Calculated properties

Crystal; Space group; Method; Remark; Net magnetic moment [μB per atom]; experiment
Hf₃Cu₂AuIn₃; I4̄m2; DFT (r2SCAN); -; 0.00; -
corrugated-layer LiFeO₂; -; r2SCAN+U; -; 0.00; -
MgZrF₆; P312; r2SCAN0; -; 0.00; -
KAlS₂; C2/c; HSEsol; -; 0.00; -
NbCoC2; P4/nmm; DFT (r2SCAN); -; 0.00; -
ScTi₆Cl₁₆; P3̄m1; r2SCAN+rVV10; the magnetic order is undecided; 0.04; -
Ba₃Si₄B₄O₁₇; C2/c; DFT (r2SCAN); -; 0.00; -
AcCo2As2; I4/mmm; DFT (r2SCAN); -; 0.40; -
CrV₂O₃; P4/mmm; DFT (PBE); -; 0.00; -
LuAuSe₂; R3̄m; r2SCAN+rVV10; -; 0.00; -
PbTiMoO6; P3; DFT (r2SCAN); -; 0.00; -
NaLiBa₂F₆; R3̄; DFT (PBEsol); -; 0.00; -
LiMnPO4; I-4; r2SCAN+U; -; 0.00; -
Rb₂MgCoF₆; P4/mmm; r2SCAN+U; -; 0.00; -
BaPd₃Sn₂; P6mm; DFT (r2SCAN); -; 0.00; -
MnRhP; F4̄3m; DFT (r2SCAN); -; 1.06; MnRhP (Fe2P type, P-62m): saturation moment per atom = 1 μB
HgGeTeO₆; P312; DFT (r2SCAN); -; 0.00; -
AuAl; Pnma; DFT (r2SCAN); -; 0.00; -
V3PN; Cmcm; DFT (PBE); -; 0.00; -
Li₂CrF₄; C2/m; r2SCAN+U; -; 0.00; -
CuBeP; P4/nmm; DFT (r2SCAN); -; 0.00; -
La₂Cu₂I; P6̄m2; DFT (PBE); -; 0.00; -
BaNiO2; R-3m; r2SCAN+U; -; 0.00; -
K2MnO4; Fd-3m; r2SCAN+U; -; 0.14; -